| formula | symmetry | system | theory | remark | result |
|---|---|---|---|---|---|
| P21/c monoclinic ZrO<sub>2</sub> with cation-site Al (12.5%) and anion-site F (6.25%) | - | no applied stress, one SQS realization with cell contents Zr<sub>28</sub>Al<sub>4</sub>O<sub>60</sub>F<sub>4</sub> | PBEsol | not checked against measurements | smallest of the three pseudocubic lattice parameters 5.088 angstrom; median of the three pseudocubic lattice parameters 5.126 angstrom; maximum pseudocubic lattice parameter 5.329 angstrom |
| solid CH3BCl5NSi (SMILES CN(B(Cl)Cl)[Si](Cl)(Cl)Cl) | - | molecular crystal, space group P21/m, 2 formula units per primitive cell | rev-vdW-DF2 | - | average B-Cl bond distance 1.770 angstrom; average Si-Cl bond distance 2.045 angstrom; average B-N bond distance 1.415 angstrom; average Si-N bond distance 1.740 angstrom; shortest non-bonded Cl...B distance between molecules 3.40 angstrom; shortest Cl···Cl contact between neighboring molecules 3.45 angstrom |
| amorphous Ta<sub>2</sub>O<sub>5</sub> surface with an OH density of 4.7 nm⁻² | - | reaction O-[C3H9Si]* + HfCl4 → O-HfCl3* + [C3H9Si]Cl at a full inhibitor layer of (dimethylamino)trimethylsilane (bound by SiMe3(NMe2) + H* → SiC3H9* + C2H7N; 3.9 per nm²), less one molecule per cell,, 1.27 nm² supercell | optB88-vdW//r2SCAN+rVV10 | not checked against measurements; one patch of a glass that a learned potential made; the slab has a lower form | E<sub>TS</sub> relative to the separated reactants 1.16 eV; ΔE‡ (from the adsorbed state) 1.98 eV; reaction energy from the separated reactants to the adsorbed products 0.30 eV; overall reaction energy, separated reactants to separated products 0.05 eV |
| amorphous In-Zn oxide (In:Zn = 1:3) | - | O atom (bonded to 4 Zn at 1.91 to 2.14 Å), defect-free, quenched sample 4 | r2SCAN with semicore states | such values missed their lab check; a learned potential made the glass | NQCC C_Q for ¹⁷O 3.98 MHz |
| ferroelectric orthorhombic hafnium oxide | - | Zr<sub>Hf</sub>–Si<sub>Hf</sub> complex, C1 geometry, q = -2 | r2SCAN | - | shortest Si–O bond length at the defect 1.746 angstrom; net spin magnetic moment 0 μ_B |
| gas-phase reaction TeI2 → TeI + I | - | - | a collision-limit estimate on ωB97M(2)//PBE0-D3(BJ) | not checked against measurements; spin-orbit coupling is treated only roughly | common logarithm of an upper bound on the high-pressure-limit rate constant in s⁻¹ at 200 °C -0.8; common logarithm of an upper bound on the high-pressure-limit rate constant in s⁻¹ at 300 °C 2.0; common logarithm of an upper bound on the high-pressure-limit rate constant in s⁻¹ at 400 °C 4.0 |
| p(2×2) asymmetric-dimer reconstruction of clean Ge(100) | - | surface Ge atom (bonded to 3 Ge, and to N of the adsorbate; 0.5 Å below the adsorbate-free surface's top heavy atom; one of 2 alike) beside the adsorbed product of the step Hf(NMe2)4 → Hf(NMe2)3* + NMe2*, adsorption density 0.78 nm⁻² | r2SCAN on r2SCAN+rVV10 geometries | the product may have lower forms | net Bader charge of the germanium atom in the ground state 0.52 e; final-state partial charge on Ge from Bader analysis, including the charge of the core hole 0.27 e; spread of the Ge 3d5/2 initial-state shifts across like atoms (highest minus lowest) 0.29 eV |
| (Si2Ga)≡N• dangling bond near the Si<sub>3</sub>N<sub>4</sub>/polar GaN interfaces | - | interface 1, GaN (0001) (Ga face)/amorphous Si<sub>3</sub>N<sub>4</sub>, d = 1.1 Å into the Si<sub>3</sub>N<sub>4</sub> | HSE06 | one site in one model; this method missed its lab check | thermodynamic charge-state transition energy (0/-1) measured from the valence band top of amorphous Si<sub>3</sub>N<sub>4</sub> 1.05 eV; (0/-1) charge transition level below the CBM of amorphous Si<sub>3</sub>N<sub>4</sub> 3.39 eV |
| fluorine-terminated bixbyite-type In<sub>2</sub>O<sub>3</sub>(111) with a F surface density of 3.4 nm⁻² | - | reaction In(Me2amd)3* → In vacancy + In(Me2amd)3(g) (Me2amd = N,N'-dimethylacetamidinate) at a top In atom (originally bonded to 3 O and 3 F), 1.78 nm² surface cell | HSE06-D3(BJ)//r2SCAN+rVV10 | not checked against measurements; a state may be metastable | energy cost of releasing the etch product from the surface into the gas phase 3.48 eV |
| the gas-phase reaction InCl3 + HF → InFCl2 + HCl | - | - | transition-state theory on r2SCAN-D4//ωB97M-V | not checked against measurements; the saddle lies below the separated products; the barrier from the reactants' complex may be much higher | log10 of the pseudo-first-order rate constant in s⁻¹ at 100 Pa of co-reactant and 200 °C 2.0; log10 of the pseudo-first-order rate constant in s⁻¹ at 100 Pa of co-reactant and 300 °C 3.0; log10 of the pseudo-first-order rate constant in s⁻¹ at 100 Pa of co-reactant and 400 °C 3.6 |
| low-density amorphous InGaZnO<sub>4</sub> (4.75 g/cm³) | - | O atom (neighbours Zn at 1.85 Å (which has 3 O), In at 2.08 Å (6 O), In at 2.12 Å (5 O); 2.79 Å from the defect) at interstitial H (charge 0; as H on metal; nearest metals Zn at 1.7 Å, Ga at 2.0 Å, Zn at 3.3 Å, Zn at 3.7 Å and In at 3.7 Å) | r2SCAN | a learned potential made the glass; the structure isn't a minimum in HSE06; this form is never the stable one in HSE06 | local s spin magnetization inside the PAW sphere 0.003 electrons; p spin population ρ<sub>p</sub> inside the atom's PAW sphere 0.103 electrons |
| the reaction SiBrCl* → SiBr* + Cl* on Si-terminated C54-TiSi2(111) | - | - | harmonic transition-state theory on RPBE//rev-vdW-DF2 | the saddle has no imaginary mode on a rigid slab; the surface itself rearranges | log10 k<sub>fwd</sub> (s⁻¹) at 200 °C 4.4; log10 k<sub>fwd</sub> (s⁻¹) at 300 °C 5.8; log10 k<sub>fwd</sub> (s⁻¹) at 400 °C 6.7; 300 °C reverse rate constant per site at unit coverages, log10(k/s⁻¹) 7.5 |
| isolated neutral P–Re atom pair | - | state: lowest found, energy reference: free atoms | scalar-relativistic MP2 | not checked against measurements; lacks spin-orbit coupling, which matters here | interaction energy at a separation of 1.5 Å 8.438 eV; interaction energy at a separation of 1.6 Å 3.030 eV; interaction energy at a separation of 1.8 Å -2.128 eV; interaction energy at a separation of 2 Å -3.199 eV |
| gas-phase reaction [Sr(acac)2]2 → 2 Sr(acac)2 | - | acac: acetylacetonato | a collision-limit estimate on PBE0-D3(BJ) | not checked against measurements | common logarithm of an upper bound on the high-pressure-limit rate constant in s⁻¹ at 200 °C 0.5; common logarithm of an upper bound on the high-pressure-limit rate constant in s⁻¹ at 300 °C 3.7; common logarithm of an upper bound on the high-pressure-limit rate constant in s⁻¹ at 400 °C 6.0 |
| α-Ga2O3 | R-3c | C on Ga's site, charge +1, C relaxed off the site, no free-carrier scattering, 1e20 defects/cm³ | r2SCAN + T-matrix and Boltzmann transport | this method missed its lab check on dopants that give free carriers | average phonon-defect scattering rate at 1.5 THz due to the mass difference only 0.15 ns⁻¹; average phonon-defect scattering rate at 2 THz due to the mass difference only 0.47 ns⁻¹; average phonon-defect scattering rate at 3 THz due to the mass difference only 2.4 ns⁻¹; average phonon-defect scattering rate at 4 THz due to the mass difference only 11 ns⁻¹; average phonon-defect scattering rate at 6 THz due to the mass difference only 49 ns⁻¹; average phonon-defect scattering rate at 8 THz due to the mass difference only 60 ns⁻¹ |
| bare TiN(100) | - | reaction HfCp2Cl2 → C10H9Cl2Hf* + H* (by C-H scission, with the H going to the surface's N; HfCp2Cl2 = dichlorobis(cyclopentadienyl)hafnium), 1.16 nm² cell | r2SCAN+rVV10 | - | QTAIM charge of the reacting Ti atom at the transition state 1.86 e; QTAIM charge of the reacting N atom at the transition state -1.73 e; QTAIM charge of the reacting C atom at the transition state -0.51 e; QTAIM charge of the reacting H atom at the transition state 0.30 e |
| 4H-SiC | P63mc | P on Si's site next to interstitial N, 4H polytype, charge 0, Cs symmetry, local vibrational mode: the 3rd highest of 3, mostly of atoms other than the defect's N and P, in a phonon gap | PBEsol at r2SCAN's lattice | its lab check passed, but had no case like this | harmonic wavenumber ν̃ 664 cm-1 |
| [Mn(C<sub>3</sub>H<sub>4</sub>N<sub>2</sub>)(H<sub>2</sub>O)<sub>5</sub>]²⁺ in aqueous solution | - | octahedral, sextet, ligand bound by 1 ring N, protonated at ring N; ligand, in any protonation state: imidazole | B3LYP-D4/C-PCM with no outer waters | - | O-H bond distance (most positive H) 0.971 angstrom; zero-point energy correction 505.6 kJ/mol; Mn coordination number 6 |
| hexagonal lanthanum oxide | - | Vac<sub>O</sub> center, charge -1, spin 1/2, on the O site with 6 La at a mean 2.73 Å, about C3v symmetry, nucleus: La with 6 O at 2.34 to 2.73 Å, 6.13 Å from the atom with the most spin, mean of 3 alike | PBEsol on HSE06 geometries | this charge is never the stable one; the defect's images may have set the spin's place | N↑ − N↓ in the atom's Voronoi cell -0.002 electrons |
| amorphous mixed oxide of indium, gallium and zinc in the atomic proportions 1:2:1 | - | Ga atom (neighbours O at 1.79, 1.83, 1.88 and 1.90 Å; nearest metal In at 2.91 Å), pristine, quenched model 3 | r2SCAN ΔSCF | not checked against measurements; a learned potential made the glass | Ga 2p core-level shift (CLS) from the mean Ga binding energy in the pristine film -0.02 eV |
| LaAlO<sub>3</sub> with the perovskite structure | - | film with +2% biaxial strain in the (111) plane, R-3c symmetry, pseudocubic frame with a ≤ b ≤ c, single-domain state at constant strain and 0 K | r2SCAN+rVV10 with PBEsol's Born charges and ε∞ | not checked against measurements | lowest principal static k-value 27.9; intermediate principal component of the diagonalized static dielectric tensor 28.1; largest principal static dielectric constant 28.2 |
| amorphous In-Ga-Zn oxide (In:Ga:Zn = 4:1:1) | - | O atom (bonded to 3 In and 1 Zn; 3.65 Å from the defect) at interstitial H (charge +1; as a hydroxyl; nearest metals Zn at 2.2 Å, Zn at 2.3 Å, In at 2.7 Å, In at 2.7 Å and In at 2.8 Å) | HSE06 on r2SCAN geometries | such values missed their lab check; a learned potential made the glass; includes a lasting rearrangement of the glass; the sign means little, as η is near 1 | NQCC C_Q for ¹⁷O 1.56 MHz |
| [Ga(NH<sub>3</sub>)<sub>2</sub>(OH)(H<sub>2</sub>O)<sub>3</sub>]²⁺ in aqueous solution | - | octahedral, S = 0 | ωB97M-V/SMD//B3LYP-D4 with no outer waters | - | intrinsic atomic orbital (IAO) charge of the Ga atom 1.33 e; mean q<sub>IAO</sub> per NH₃ ligand 0.31 e; mean net charge per inner-sphere water molecule in the intrinsic atomic orbital basis 0.21 e; hydroxo ligand charge q(OH) from IAO population analysis -0.57 e; most positive H atomic charge (IAO) 0.444 e |
| 5-layer stack of WS2 in AbA CaC BcB CbC BcB stacking | - | site order: bottom to top, uppercase = anion | HSE06-D3(BJ) on r2SCAN+rVV10 geometries | not checked against measurements | change in electrostatic potential from the bottom vacuum to the top vacuum 98.6 mV; OOP 2D polarization (positive when pointing up) 0.873 pC/m |
| (31-44) twin interface in WC with the WC-type structure | - | - | PBEsol | not checked against measurements | grain boundary energy 3.931 J m⁻² |
| zincblende SiGe | - | Vac<sub>Si</sub>–B<sub>Ge</sub> complex, alloy with ordered site occupancy, spin-only moment 0 μ_B at charge state +1, 1 μ_B at charge state 0 | HSE06 | - | E(+/0) - E<sub>VBM</sub> 0.13 eV; E<sub>CBM</sub> - E(+/0) 0.96 eV |
| monoclinic zirconia | - | W<sub>Zr</sub> center, net spin moment: 0 μB for charge +2, 1 μB for charge +1 | HISS | the host also self-traps holes; such values missed their lab check | vertical PL energy, valence band hole captured by the defect at q = +1 2.30 eV; Franck-Condon photoionization energy for hole release from charge +2 4.30 eV |
| BAs | F-43m | Bi on As's site at the coherent twin boundary on (111), a rotation twin, charge 0 | PBEsol on rescaled r2SCAN geometries (VASP) | not checked against measurements | ΔE<sub>seg</sub> (site adjacent to the fault plane, nearest position, negative = segregation favored) -0.095 eV |
| reaction intermediate of GaF₃ + AlCl₃ → GaClF₂ + AlCl₂F (ligand exchange, gas phase) | - | singlet state, old and new bonds both present | r2SCAN-D4//ωB97X-D3(BJ) | not checked against measurements | H(298 K) − ΣH(free reactants, 298 K) -189.6 kJ/mol |
| amorphous SiO2 with 4.1 OH per nm² | - | reaction O-H* + Hf(NO3)4 → O-Hf(NO3)3* + HNO3 at a full inhibitor layer of (dimethylamino)trimethylsilane (bound by SiMe3(NMe2) + H* → SiC3H9* + C2H7N; 2.8 per nm²), 1.45 nm² cell, gas at 10 Pa | transition-state theory on r2SCAN+rVV10 | not checked against measurements; one patch of a glass that a learned potential made; the slab has a lower form; with estimated vibrations | log10 of net reaction events per site per second at 150 °C, disregarding competing reactions -20.2; log10 of net reaction events per site per second at 250 °C, disregarding competing reactions -16.8; log10 of net reaction events per site per second at 350 °C, disregarding competing reactions -14.5 |
| isolated neutral Mo–Ag atom pair | - | lowest state found, a positive value means Ag is the positive end of the dipole | scalar-relativistic r2SCAN | - | dipole moment function μ(R) at R = 1.3 Å -4.48 D; dipole moment function μ(R) at R = 1.4 Å -4.11 D; dipole moment function μ(R) at R = 1.5 Å -1.81 D; dipole moment function μ(R) at R = 1.6 Å -1.67 D; dipole moment function μ(R) at R = 1.8 Å -1.55 D; dipole moment function μ(R) at R = 2 Å -1.38 D |
| gaseous MgCl(OiPr) | - | name: chloro(isopropoxo)magnesium | ωB97M-V without VV10//ωB97X-D3(BJ) | - | μ<sub>tot</sub> 1.80 D |